Calculated properties

| crystal | space group | theory | result |
|---|---|---|---|
| Li2NiOF2 | I4/mmm | HSE06 hybrid DFT | theoretical smallest direct gap 4.70 eV |
| Sc2NiSi | P2_1/m | r2SCAN+rVV10 | modulus of rigidity 57 GPa; modulus of elasticity in tension 144 GPa |